Calculated properties

cubic Zn4SeS3 (P-43m), point defect Ce_Zn, an ordered alloy | DFT (r2SCAN) (remark: the spin is unsure) | unpaired electron number in the q = +2 state 0.0 | unpaired electron number in the q = +1 state 1 | unpaired electron number in the q = 0 state 2 | m_loc(Ce), q = +1, PAW-sphere projection 0.95 Bohr magnetons | m_loc(Ce), q = 0, PAW-sphere projection 1.31 Bohr magnetons
reactant complex of the gas-phase oxidative addition Ru(C2H5)Cp(CO) + PH3 → RuH(C2H5)(PH2)Cp(CO), singlet | ωB97X-D3(BJ) | phosphorus–hydrogen distance for the bond that the reaction cleaves 1.42 Å | P-H Mayer bond order (bond broken by the reaction) 0.92 | d(Ru–P) for the bond formed by the reaction 2.22 Å | Ru–P Mayer BO (bond made in the reaction) 0.94 | d(Ru–H) for the bond formed by the reaction 3.16 Å | Ru–H Mayer BO (bond made in the reaction) 0.03
reaction Ni(iPr-amd)2* → Ni(iPr-amd)* + iPr-amd* on Al/Ni-terminated NiAl(110) precovered with 8.5 H per nm², 1.64 nm² cell, iPr-amd: N,N'-diisopropylacetamidinate | harmonic transition-state theory on optB88-vdW//rev-vdW-DF2 (remark: the same calculation in rev-vdW-DF2 missed its lab check on clean surfaces' barriers; the barrier may be far too high, as the path may not begin at the reactant's lowest pose; the surface itself rearranges; DFT didn't follow the whole path; may be too fast, as any rise to the separated fragments isn't counted) | log10 k_f(200 °C) in s⁻¹ 6.7 | log10 k_f(300 °C) in s⁻¹ 7.7 | log10 k_f(400 °C) in s⁻¹ 8.4
baddeleyite (zirconia), Si_Zr–Si_Zr, charge +1, spin 1/2, about C1 symmetry, nucleus: O with 2 Si at 1.66 to 1.88 Å and 1 Zr at 2.37 Å, 4.26 Å from the atom with the most spin | PBEsol on HSE06 geometries (remark: the sign means little, as η is near 1) | nuclear quadrupole coupling constant of ¹⁷O -3.90 MHz
amorphous indium zinc oxide with an atomic In:Zn ratio of 5:1, O atom (bonded to 3 In and 1 Zn at 2.00 to 2.42 Å), defect-free, quenched sample 7 | DFT (r2SCAN) (remark: such values missed their lab check; a learned potential made the glass) | nuclear quadrupole coupling constant C_Q of ¹⁷O -3.49 MHz | asymmetry η_Q of the quadrupole coupling tensor 0.83
(2×1) Si0.5Ge0.5(100) with one hydrogen atom chemisorbed on each atom of the surface dimers, etch step (*Ge)(*Si)(*SiH)GeH + HF(g) → (*Si)(*SiH)GeHF + *GeH (HF breaking the Ge-Ge back bond), at the Ge that starts bonded to H at 1.54, Si at 2.40, Si at 2.46 and Ge at 2.44 Å, whose 2.44 Å bond breaks, 1.22 nm² cell | HSE06-D3(BJ)//r2SCAN+rVV10 with a ωB97M-V cluster correction (remark: r2SCAN+rVV10 missed its lab check on barriers; one random arrangement of the alloy) | E(TS) − E(adsorbed reactants) 1.94 eV | barrier height relative to the separated reactants 1.75 eV | reverse barrier height 1.27 eV
a-InGaZnO (In:Ga:Zn = 3:1:1), O atom (bonded to 3 In; to 3 In and 1 Ga without the defect; 2.88 Å from the defect) at an O vacancy holding two H (charge +2; as one H on metal and a hydroxyl; the missing O was bonded to 4 In; nearest metals In at 2.1 Å, In at 2.5 Å, In at 2.6 Å, In at 3.1 Å and In at 3.7 Å) | DFT (r2SCAN) (remark: such values missed their lab check; a learned potential made the glass) | nuclear quadrupole coupling constant C_Q of ¹⁷O 4.90 MHz | asymmetry η_Q of the quadrupole coupling tensor 0.36
AlHCl2 adsorbed on Al/Cu-terminated η2-CuAl(001) (axes b < c < a) | optB88-vdW//rev-vdW-DF2 (remark: the same calculation in rev-vdW-DF2 missed its lab check on binding energies) | free energy of adsorption with harmonic vibrational contributions at 200 °C and 10 Pa -0.86 eV | free energy of adsorption with harmonic vibrational contributions at 300 °C and 10 Pa -0.60 eV | free energy of adsorption with harmonic vibrational contributions at 400 °C and 10 Pa -0.35 eV
amorphous indium zinc oxide with an atomic In:Zn ratio of 1:2, O atom (bonded to 1 In and 3 Zn; 3.16 Å from the defect) at an O vacancy (charge +2; the missing O was bonded to 5 Zn; nearest metals Zn at 2.0 Å, Zn at 2.1 Å, Zn at 2.1 Å, Zn at 2.5 Å and Zn at 2.5 Å) | DFT (r2SCAN) (remark: such values missed their lab check; a learned potential made the glass; includes a lasting rearrangement of the glass) | nuclear quadrupole coupling constant C_Q of ¹⁷O 2.33 MHz | asymmetry η_Q of the quadrupole coupling tensor 0.85
V_Ga near the interface of Al2SiO5 with the (0001) face of GaN, 1.5 Å into the GaN from interface 2, the N face, (000-1), of GaN against Al2SiO5, at a site bonded to 4 N | DFT (r2SCAN) (remark: one site in one model; not converged with the cell's size; the same calculation in HSE06 missed its lab check) | effective correlation energy U_eff at charge state -2 0.94 eV
Si-Cl bond cleavage in Si(SiH3)3-Cl (cluster model of halogen-etched Si) by aqueous HF2⁻, no further explicit waters, etchant at 1 mol/L, associative path | ωB97M-V/C-PCM//B3LYP-D4 (remark: this method missed its lab check; the change with temperature is unreliable; rough, as its top isn't a saddle; with so few waters the barrier may be far off) | log10 k (Eyring, per bond, k in s⁻¹, 80 °C, 1 M etchant) 8.2
polar o-ZrO2 co-doped on the cation sublattice with Mg (3.12%) and Mo (3.12%), stress-free, one quasi-random Zr30MgMoO64 cell, uniform polarization reversal with oxygen crossing the cation planes, through Pbcm | r2SCAN+rVV10 | volume per cation at the transition state 32.92 Å3 | theoretical bandgap energy (at the transition state) 2.1 eV
hexagonal ruthenium (Ru) (P6_3/mmc), cleavage along a (0001) plane doped with Co at Ru sites, 3.95 Co per nm² or 1 per 4 primitive cells of the plane, neutral cell, cut between atomic planes 2.13 Å apart | r2SCAN+rVV10 on r2SCAN geometries (remark: the same calculation in r2SCAN missed its lab check) | change in relaxed work of separation per Co atom (bulk-to-surface segregation energy, negative if embrittling) -0.46 eV | relative change in relaxed work of separation with respect to the pure crystal -4.4 %
H transfer from adsorbed CH3CH2CH2C to the Si/Ti-terminated C54-TiSi2(131) surface (unit cell with a < b < c) to give CH3CH2CHC* and H* | rev-vdW-DF2 | C-H bond length in the transition state (breaking bond) 1.66 Å | rigid-slab imaginary frequency at the first-order saddle point, given as a positive number 740 1/cm | net atomic Bader charges summed over the adsorbate in the transition state -1.89 e | ZPE(TS) − ZPE(reactant state) -0.17 eV
hydrogen diffusion along the Σ5 (210)[001] symmetric tilt grain boundary in fcc silver | DFT (PBEsol) (remark: the same calculation in r2SCAN missed its lab check) | Q along [001] (formation + migration) 0.15 eV | Q along [1-20] (formation + migration) 0.18 eV | activation energy difference relative to bulk diffusion, along the easiest direction -0.11 eV | effective boundary activation energy with segregation, Q_gb + E_seg, minus the bulk activation energy (lowest-Q direction) -0.26 eV
α-cristobalite SiO2(101) with 4.9 single silanols per nm², band of the Si-O stretch of OH bonded to Si (mixed with the bend of OH bonded to Si; motion of the slab's own bonds; 6 modes per cell) at the reacting site before the step Ru(chd)(CO)3 → Ru(chd)(CO)2* + CO (chd = 1,3-cyclohexadiene), 1.6 nm² cell | r2SCAN+rVV10 (remark: such values missed their lab check in r2SCAN+rVV10) | intensity-weighted ⟨ν̃_harm⟩ 916 1/cm | harmonic vibrational frequency upon H-to-D isotopic substitution 884 1/cm
amorphous In-Zn oxide (In:Zn = 1:5), O atom (bonded to 4 Zn; 3.64 Å from the defect) at interstitial H (charge -1; as a hydroxyl; nearest metals Zn at 2.4 Å, Zn at 2.4 Å, Zn at 2.6 Å, Zn at 2.8 Å and In at 2.9 Å) | DFT (r2SCAN) (remark: such values missed their lab check; a learned potential made the glass; it may ionize in a larger cell; metals trap two of the electrons, and in HSE06 such forms are almost never as stable as charge +1) | nuclear quadrupole coupling constant C_Q of ¹⁷O -3.88 MHz | asymmetry η_Q of the quadrupole coupling tensor 0.12
AlFI2(a) → AlFI(a) + I(a) on the Al-terminated (10-11) face of Ni2Al3 | harmonic transition-state theory on rev-vdW-DF2 (remark: this method missed its lab check on barriers) | log10 k_f(200 °C) in s⁻¹ 8.6 | log10 k_f(300 °C) in s⁻¹ 9.2 | log10 k_f(400 °C) in s⁻¹ 9.7 | log10 of the reverse reaction rate per site in s⁻¹ at unit coverages and 300 °C 8.3 | common logarithm of the reaction probability per molecule striking the surface from the gas at 300 °C 0.0
HBr/GaN(10-10)-(NH2,H) with one NH2 on every top Ga and one H on every top N, coverage 1.01 per nm², intact | r2SCAN+rVV10 (remark: at best metastable, as a reacted form is lower in r2SCAN+rVV10) | surface distortion energy 0.01 eV | deformation energy of the adsorbate 0.00 eV | adsorbate-slab interaction energy, excluding deformation energies -0.28 eV | ΔE_c,nl on adsorption (nonlocal dispersion term) -0.13 eV | zero-point energy change upon adsorption (ΔZPE) 0.04 eV | highest adsorbate harmonic frequency 2551 1/cm
reaction of H2O with GeF2(OH)(GeH3) in water to give GeH4 and GeF2(OH)2, undissociated molecules at 1 mol/L in pure water, no explicit solvent | r2SCAN-D4/SMD//B3LYP-D4 (remark: checked against only a few measurements) | change in Gibbs energy on reaction at 25 °C 10.8 kJ/mol
P63mc phase of GaN incorporating 1.2×10²¹ As atoms per cm³ in place of 2.78% of its N atoms, periodic array of neutral dopants, at the undoped r2SCAN lattice, no spin-orbit coupling | DFT (r2SCAN) (remark: not checked against measurements) | no. of free carriers per dopant (host conduction or valence band) 0.00
polar o-ZrO2 co-doped on the cation sublattice with La (6.25%) and Ta (6.25%), (001) film at 0% biaxial strain, one quasi-random Zr28La2Ta2O64 cell, uniform polarization reversal through the tetragonal structure | DFT (LDA) (remark: the same calculation in r2SCAN+rVV10 missed its lab check; real films switch at far lower fields) | intrinsic coercive field for forward switching, from the steepest slope of the energy path 8.2 MV/cm | backward intrinsic coercive field (maximum-slope estimate from the switching path) 7.3 MV/cm
bare monoclinic HfO2(-111), C atom (in C12H10Co2O6; bonded to O, C and 2 Co) of reacted dicobalt hexacarbonyl tert-butylacetylene (rearranged), coverage 0.76 per nm² | HSE06 ΔSCF on r2SCAN+rVV10 geometries (remark: its lab check passed, but had no case like this; other products may be lower; less sure, as electrons probably drifted into a level that the hole pulls down) | C 1s binding energy (referenced to the vacuum level of the adsorbate-free surface, calibrated to one measured line) 291.95 eV
amorphous Si3N4 with 4.3 NH2 and 4.3 NH per nm², band of the antisymmetric deformation of CH3 bonded to N (12 modes per cell) at the reacting site after the step N-H* + Hf(NMe2)4 → N-Hf(NMe2)3* + HNMe2, 1.2 nm² cell | r2SCAN+rVV10 (remark: such values missed their lab check in r2SCAN+rVV10; one small patch, and a learned potential made the glass; the product may have lower forms) | harmonic frequency ω of the band's lowest-frequency mode 1452 1/cm | harmonic vibrational frequency of the band's highest mode 1507 1/cm | harmonic vibrational frequency for an electric field normal to the surface 1484 1/cm | harmonic frequency for in-plane polarization 1471 1/cm
Ga-on-Si substitution near the Si3N4/polar Al0.25Ga0.75N interfaces, 1.9 Å into the amorphous Si3N4 from interface 1, the metal face, (0001), of Al0.25Ga0.75N against Si3N4, at a site bonded to 4 N | hybrid DFT (HSE06) (remark: one site in one model; includes a wider rearrangement of the stack; involves a charge at which the stack's own anions bond to each other; the defect moves or rebonds away from this site; this method missed its lab check; includes rebonding) | configuration-coordinate difference ΔQ between the +1 and -1 charge states 21.7 amu^½ Å
amorphous InGaZnO4 with a surface OH density of 6.9 nm⁻², band of the Mo-O stretch of O bonded to Ga and Mo (the lower in wavenumber of 2 such; one mode per cell) at the reacting site after the step O-MoO2Cl* + H2O → O-MoO2(OH)* + HCl (earlier: MoO2Cl2 binds at O-H and loses Cl as HCl), 1.2 nm² cell | rev-vdW-DF2 (remark: such values missed their lab check in r2SCAN+rVV10; one small patch, and a learned potential made the glass; the product may have lower forms) | harmonic wavenumber 800 1/cm
dissociation of adsorbed Si3H8 into adsorbed SiH3SiH2 and SiH3 on Si-terminated TaSi2(10-12) with 15.7 preadsorbed F atoms per nm², 1.53 nm² cell | harmonic transition-state theory on r2SCAN+rVV10//rev-vdW-DF2 (remark: the same calculation in rev-vdW-DF2 missed its lab check on clean surfaces' barriers; the layer has a lower arrangement that the search missed; the surface itself rearranges; counts from the reactant's rearranged layer; the search may have missed a lower arrangement of the layer; may include a further rebuilding of the surface; no saddle, and the path may rise further) | log10(s_r) at 300 °C, with s_r the reactive sticking coefficient without blocking by the layer -23.7
zinc-blende boron nitride, C_N–C_N, charge +1, spin 1/2, about C2v symmetry, nucleus: B with 3 N at 1.51 to 1.53 Å, 1.93 Å from the atom with the most spin, mean of 2 alike | DD-PBE0 on HSE06 geometries | isotropic ¹¹B hyperfine coupling constant -2.05 MHz | b(¹¹B) (A∥ = a + 2b) 4.02 MHz | nuclear quadrupole coupling constant of ¹¹B 2.53 MHz | local spin population from Voronoi analysis 0.038 electrons
thermal ALD of CuAl2 on Al/Cu-terminated θ-CuAl2(101) from [CuI]3, then Al(CH3)2Cl, then H2, doses: 10 Pa for 2 s then 100 Pa for 10 s then 100 Pa for 10 s, with 5 s purges | a mean-field microkinetic model on RPBE//rev-vdW-DF2 (worse than guessing on published processes) (remark: this model missed its lab check; growth may be false or begin too cold, as the functionals may put it too far downhill; growth from the precursor alone may be false; saturation is unsure, as dense layers rebuild the surface; no growth of CuAl2) | net Al loading per cycle at T = 100 °C 0.00 atoms/nm² | net Cu loading per cycle at T = 100 °C 0.00 atoms/nm² | net Al loading per cycle at T = 200 °C 0.00 atoms/nm² | net Cu loading per cycle at T = 200 °C 0.066 atoms/nm²
diamond cubic Si (Fd-3m), Bi on Si's site next to interstitial Cl, net spin 1 μB at charge +1 and 0 μB at charge 0 | DFT (r2SCAN) (remark: it has rearranged away from the named sites; one charge is never the lowest (negative U); the pair isn't bound at some charges; such values missed their lab check) | photoluminescence linewidth at 0 K for recombination of a conduction-band electron with the defect in charge state +1 0.06 eV | FWHM at 0 K of the luminescence from hole capture by a centre of charge 0 0.06 eV
overall reaction Pt(CH3)2(CO)2(g) + O2(g) = Pt(s) + 4CO(g) + 3H2(g) | ωB97M(2) with measured sublimation enthalpies (remark: the same calculation in ωB97M-V missed its lab check) | ΔH_rxn(298 K) -1.88 eV
tetragonal niobium arsenide (NbAs) (I4_1md), substrate-free layer, 0.68 nm thick, parallel to the (112) plane, 6 atomic layers, unlike faces with the top one Nb-terminated, with 3.2 F atoms/nm² adsorbed in an ordered layer on the top face, 300 K, current along [11-1] | DFT (r2SCAN) (remark: not checked against measurements; magnetic here, unlike the bulk, perhaps spuriously; functionals differ widely on its moments; very sensitive to the Fermi level) | width-normalized ballistic conductance 0.514 G₀/nm | ballistic conductance per unit area 0.0586 ×10¹⁵ S/m² | (G_bal/A)/(G_bal/A)_bulk 1.97 | CRTA conductivity divided by the bulk value at identical τ 0.842 | relative contribution of the majority spin channel to the total ballistic conductance 66 %